When VCsHP3O10 in C2/c, #15 is calculated with HSE, the calculated minimum direct energy gap is 3.47 eV. When intermetallic Y4Ni3Ag in Pmm2, #25 is calculated with r²SCAN, the average Bader volume of Y is 17.1 Å³, the average Bader volume of Ni is 24.2 Å³ and the average Bader volume of Ag is 27.9 Å³.